Tl2GeCl3I3 (R3m), +1.5% biaxial strain in the (0001) plane; rev-vdW-DF2; strain energy per atom: 1.029 meV atom⁻¹; avg. in-plane stress (+ = tension): 0.414 GPa
SnSi7C8 (P3m1), -2.4% biaxial strain in the (0001) plane; r2SCAN; CBM effective mass: 0.39 m₀